First-principles data

LaNb7O19(10-11) in No. 150, terminated by a half-occupied layer of O, with O, La2NbO, O, 2 O and O beneath and, on the other side, terminated by a half-occupied layer of O, with O, NbO2, Nb, NbO, O, 2 O, O, Nb2O3 and O beneath by r2SCAN meta-GGA → average surface energy 1.03 J/m², azimuthally averaged mean surface stress (tensile > 0) 0.7 N/m
K2Na(NH2)3(001) in No. 84, terminated by a half-occupied layer of K, with 2 H beneath by r2SCAN meta-GGA → average surface energy 0.25 J/m², E − E_VBM of occupied surface states 0.47 eV, azimuthally averaged mean surface stress (tensile > 0) 0.0 N/m
Ag2CdGeTe4(103) in No. 82, Te-terminated, with Ge, Te and Cd beneath and, on the other side, Ag-terminated, with Te beneath by r2SCAN+rVV10 → average surface energy 0.46 J/m², azimuthally averaged mean surface stress (tensile > 0) 0.4 N/m
Sn2TaNbS4 in P-6m2, (10-10) surface, ending in Nb over Sn2S4 and, on the other side, ending in Ta over Sn2S4 by r2SCAN meta-GGA → average surface energy 0.99 J/m², azimuthally averaged mean surface stress (tensile > 0) -0.1 N/m
ZnCr2SnO6(11-20) in No. 146, O-terminated, with O, O and ZnCr2Sn beneath by r2SCAN+U → average surface energy 1.80 J/m², E − E_VBM of occupied surface states 0.83 eV, energy of the lowest unoccupied surface state below the CBM 0.80 eV, azimuthally averaged mean surface stress (tensile > 0) 2.4 N/m
CuAuGa2O4(10-12) in No. 187, terminated by a half-occupied layer of O, with CuO beneath and, on the other side, terminated by a half-occupied layer of O, with AuO beneath by r2SCAN meta-GGA → average surface energy 1.40 J/m², energy of the lowest unoccupied surface state below the CBM 0.21 eV, azimuthally averaged mean surface stress (tensile > 0) 1.0 N/m
Y3Si5ON9(010) in No. 57, Y-terminated, with 2 N (out of SiON2) and 2 Y beneath and, on the other side, terminated by SiO (out of SiON2), with 2 N beneath by r2SCAN meta-GGA → average surface energy 2.16 J/m², energy of the lowest unoccupied surface state below the CBM 0.61 eV, azimuthally averaged mean surface stress (tensile > 0) -1.4 N/m
MgMnRh4Ga2 in P4/mmm, (101) surface, ending in half a plane of Rh over MgMn and, on the other side, ending in half a plane of Rh over 2 Ga by r2SCAN meta-GGA → average surface energy 2.25 J/m², azimuthally averaged mean surface stress (tensile > 0) 1.7 N/m
CaAgBi in P63mc, (0001) surface, ending in Ag over Bi and, on the other side, ending in Ca over Bi by r2SCAN+rVV10 → average surface energy 0.99 J/m², azimuthally averaged mean surface stress (tensile > 0) -0.1 N/m
MnPd7P2(001) in No. 139, terminated by 2 Pd, with P beneath and, on the other side, P-terminated, with 2 Pd beneath by r2SCAN meta-GGA → average surface energy 1.17 J/m², azimuthally averaged mean surface stress (tensile > 0) 1.7 N/m
TiW3(011) in No. 71, Ti-terminated, with W beneath and, on the other side, W-terminated, with W and W beneath by r2SCAN meta-GGA → average surface energy 3.33 J/m², azimuthally averaged mean surface stress (tensile > 0) 3.0 N/m
A15 Nb3Ga(110), Ga-terminated, with Nb beneath and, on the other side, Nb-terminated, with Nb and Nb beneath by r2SCAN meta-GGA → average surface energy 2.19 J/m², azimuthally averaged mean surface stress (tensile > 0) 2.0 N/m